Simulation summary

Calculations on Ca5Ge2P in I4/mcm with r2SCAN yield a magnetic moment of 0.0 μB per atom.
Calculations on Sb_i in Tb3Cu3Sb4 in I-43d with HSE06 (remark: 4f levels left out) yield a (+1/0) defect level above the top of the valence band of 0.58 eV and a (+1/0) defect level below the bottom of the conduction band of 0.00 eV.
With r2SCAN+rVV10, we obtain for NaTlHg2Cl8 in P-1 an electric field gradient Vzz at Hg of -43.0 ×10²¹ V/m², a ηQ(Hg) of 0.16, an absolute value of eQV_zz/h at the mercury nucleus of 402 MHz and a highest-frequency Hg NQR line of 202 MHz.
With r2SCAN+SOC, we obtain for ZrFe6Ge6 in P6/mmm a magnetic anisotropy energy density of -0.79 MJ/m³ and a magnetocrystalline energy of -0.15 meV per magnetic atom.